Simulation summary

We ran binary-encounter-Bethe (BEB) theory on Hartree-Fock orbitals with an ωB97M-V threshold on gaseous CrOCl4 (name: tetrachlorooxochromium) (remark: not checked against measurements; its ionization threshold is unsure; Hartree-Fock's electronic state may differ from DFT's; spin-contaminated) and found that its total electron-impact ionization cross section at 100 eV is 15.0 Å², its total electron-impact ionization cross section at 200 eV is 12.3 Å², its total electron-impact ionization cross section at 500 eV is 7.39 Å² and its total electron-impact ionization cross section at 1000 eV is 4.53 Å².